First-principles data

HSE predicts that HfAu2 (space group I4/mmm) has a formation energy of -0.6 eV/atom.
MACE-MPA-0+D3(BJ) (machine-learned potential) predicts that ordered AlClI0.5Br1.5 (space group P1) has a formation energy of -1.4 eV/atom.
r²SCAN gives YAu5 (space group F-43m) a formation energy of -0.5 eV/atom.
optB88-vdW predicts that V3Mo3Au2 (space group R32) has a spin polarisation near the Fermi level of -1.54 % and a largest local spin magnetic moment μ_spin of 0.466 Bohr magnetons.
r²SCAN predicts that ordered Pb2Ge1.5Si1.5 (space group Imm2) has a formation energy of 0.3 eV/atom.
r²SCAN gives Y6C2NO3 (space group C2/m) a formation energy of -2.2 eV/atom.
GGA-PBEsol predicts that MgY4Se7 (space group Cm) (remark: doubtful) has a static k value of 20.
HSE12+SOC predicts that TiZrGe (space group I4/mmm) (on the lattice of TiVGe) has a density of electronic states g(E) within roughly 0.2 eV on either side of the Fermi level of 0.339 states/eV per atom.
MACE-MPA-0 (machine-learned potential) predicts that Ba4Ge3O10 (space group I4/mmm) has a second-order elastic constant C44 of 67.85 GPa, a ν (Hill average) of 0.256, an isotropic aggregate VP of 5.572 km s⁻¹, a polycrystalline transverse sound velocity of 3.192 km s⁻¹ and a Debye characteristic temperature from elastic data of 440.8 K.
DFT-LDA predicts that La2ZnHgHf2As6 (space group Pm) (remark: doubtful: it includes the strain energy of another functional's geometry) has a formation energy of -0.9 eV/atom.
r²SCAN+D4 predicts that ordered SiTe1.5S0.5 (space group Cm) has an electron band mass of 0.55 m0.
PET-OMat-S (machine-learned potential) gives Nb3CrMo4 (space group P4/mmm) (on the lattice of Nb3TiMo4) a lowest optical phonon frequency at Γ (imaginary shown as negative) of 55.34 cm⁻¹.
r²SCAN+SOC gives As2Te2Se (space group Immm) a volume per atom of 27 Å^3/atom.
DFT-LDA gives Li2SnO3 (space group Cmmm) (remark: without LO-TO splitting) a highest phonon wavenumber at q = 0 (without LO–TO splitting) of 627 cm⁻¹.
GGA-PBEsol predicts that BiSeO (space group I4/mmm) (remark: without LO-TO splitting) has a highest phonon wavenumber at q = 0 (without LO–TO splitting) of 390 cm⁻¹.
SevenNet-0 (machine-learned potential) gives NaAgTe (space group F-43m) a G_Hill of 9.98 GPa, a Young's modulus (Voigt–Reuss–Hill average) of 27.07 GPa, a second-order elastic constant C11 of 45.30 GPa, a second-order elastic constant C12 of 24.48 GPa, a second-order elastic constant C44 of 9.70 GPa and a ν (Hill average) of 0.356.